α-Al2O3 in R-3c, Au on Al's site, charge -1, spin 1/2, about C1 symmetry, nucleus: O with 3 Al at 1.82 to 1.96 Å and 1 Au at 2.26 Å, 2.26 Å from the atom with the most spin; DFT-HSE06; isotropic part of the ¹⁷O hyperfine tensor: -54.5 MHz; anisotropic ¹⁷O hyperfine coupling constant b (A∥ = a + 2b): -18.0 MHz; nuclear quadrupole coupling constant of ¹⁷O: 2.15 MHz; asymmetry parameter η: 0.79; Voronoi spin population of the atom: 0.103 electrons; local s-channel spin population (PAW-sphere projection): 0.007 electrons
SiHCl3 adsorbed on Si0.5Ge0.5(100), with OH on each dimer's Si and H on its Ge, on alternate sides of the row, coverage 0.82 per nm², intact; r²SCAN+rVV10 (remark: one random arrangement of the alloy; at best metastable, as a reacted form is lower in r2SCAN+rVV10); E_def(surface): 0.02 eV; E(adsorbate in adsorbed geometry) − E(relaxed free adsorbate): 0.03 eV; interaction energy (E_int) of the distorted fragments, adsorbate and surface: -0.51 eV; Ec^nl contribution to E_ads: -0.26 eV; change in zero-point energy upon adsorption: 0.02 eV; highest adsorbate harmonic frequency: 2313 1/cm
reaction Ir(MeCp)(chd)* → Ir(cyclo[CH2CHCHCHCHCH])(MeCp)* + H* on Ir(211) precovered with 7.7 NH per nm², 1.82 nm² cell, chd: 1,3-cyclohexadiene; optB88-vdW//rev-vdW-DF2 (remark: the same calculation in rev-vdW-DF2 missed its lab check on clean surfaces' barriers; the barrier may be far too high, as the path may not begin at the reactant's lowest pose; the barrier may be too low, as DFT didn't follow the whole path; DFT didn't follow the whole path); ETS relative to the gas-phase reactant: -0.26 eV
step CH₃OH* → CH₃* + OH* on the (101̄5) surface of ruthenium precovered with 1.8 (EtCp) per nm², supercell area of 1.69 nm²; harmonic transition-state theory on r²SCAN+rVV10//rev-vdW-DF2 (remark: the same calculation in rev-vdW-DF2 missed its lab check on clean surfaces' barriers; only an estimate, as no saddle converged); log10 k_fwd (s⁻¹) at 200 °C: 8.2; log10 k_fwd (s⁻¹) at 300 °C: 9.0; log10 k_fwd (s⁻¹) at 400 °C: 9.6; 300 °C reverse rate constant per site at unit coverages, log10(k/s⁻¹): -5.4
(La, N) co-substituted perovskite SrZrO₃ (1 La on Sr sites and 1 N on O sites per 8 formula units), lowest-energy ordering sampled, stress-free Pm structure; DD-PBE0 on r²SCAN+rVV10 geometries (remark: not checked against measurements); calculated E_gap: 4.51 eV
the reaction CHCHCCHCHCHCCH* → CHCHCCHCHCHCC* + H* on Rh(100); optB88-vdW//rev-vdW-DF2 (remark: not checked against measurements); ΔE of reaction with adsorbates at infinite separation: 0.27 eV
ZrN in #225, vanadium incorporated on the Zr sublattice; DFT-r2SCAN (remark: not checked against measurements); heat of solution of vanadium (references: bulk V and bulk Zr): 1.55 eV
Si(110) covered by 1 ML F (one per top Si atom), etch step (*Si)(*SiF)SiF2 + Cl(g) → (*Si)SiClF2 + *SiF• (Cl• breaking the Si-Si chain bond; once the site has reacted with 1 F2), 1.25 nm² supercell; RPBE//r²SCAN+rVV10 (remark: not checked against measurements; without the halogen atom's spin-orbit coupling); ΔE_rxn (separated reactants → product): -1.11 eV
HfO2 in Pca21, C on O's site next to C on O's site, charge +1, spin 1/2, on the O site with 4 Hf at a mean 2.18 Å and the O site with 4 Hf at a mean 2.18 Å, about C1 symmetry, nucleus: O with 4 Hf at 2.12 to 2.26 Å, 2.82 Å from the atom with the most spin; PBEsol on HSE06 geometries (remark: the electron may be partly the host's own); isotropic part of the ¹⁷O hyperfine tensor: -5.44 MHz; anisotropic ¹⁷O hyperfine coupling constant b (A∥ = a + 2b): -2.27 MHz; nuclear quadrupole coupling constant of ¹⁷O: -1.50 MHz; Voronoi spin population of the atom: 0.018 electrons
wurtzite AlN, Li incorporated on the Al sublattice, total magnetization (μB): 3 for q = +1, 2 for q = 0, metastable minimum for q = 0; DFT-r2SCAN (remark: the spin is unsure; such values missed their lab check); effective phonon energy ħΩ in charge state +1, along the +1/0 configuration coordinate: 42 meV; relaxation energy in charge state 0, from the equilibrium geometry of charge state +1: 0.51 eV; S (q = 0, from the q = +1 geometry): 7.8; effective phonon energy ħΩ in charge state 0, along the +1/0 configuration coordinate: 52 meV
amorphous InGaZnO_x (In/Ga/Zn molar ratio 2/1/2), O atom (neighbours Ga at 1.89 Å (which has 5 O), Zn at 1.90 Å (4 O), Zn at 1.91 Å (5 O); 3.95 Å from the defect) at an O vacancy (charge 0; the missing O was bonded to 1 In and 3 Zn; nearest metals Zn at 1.5 Å, In at 1.9 Å, Zn at 2.3 Å, Zn at 2.5 Å and Zn at 3.7 Å); HSE06 on r²SCAN geometries (remark: such values missed their lab check; a learned potential made the glass); C_Q(¹⁷O): 4.08 MHz; electric field gradient asymmetry parameter: 0.34
non-crystalline In-Zn oxide of metal composition In:Zn = 1:5, Zn atom (with a share of the trapped electrons; neighbours O at 1.93 and 1.96 Å; nearest metal Zn at 2.51 Å; 1.59 Å from the defect) at an O vacancy with one H 2.7 Å away (charge -1; as H on metal; the missing O was bonded to 4 Zn; the metals nearest to the vacant site are Zn at 1.6 Å, Zn at 1.7 Å, Zn at 1.7 Å, Zn at 2.8 Å and Zn at 3.1 Å); DFT-r2SCAN (remark: not checked against measurements; a learned potential made the glass; metals trap two of the electrons, and in HSE06 such forms are almost never as stable as charge +1; without the cell's charged background, about 0.2 eV higher per unit of positive charge; with the core hole its sign may differ); initial-state Zn 1s core-level binding energy shift relative to the Zn average in the defect-free film: 1.15 eV; Zn 1s BE shift (initial state only, same atom, defective minus pristine): 0.90 eV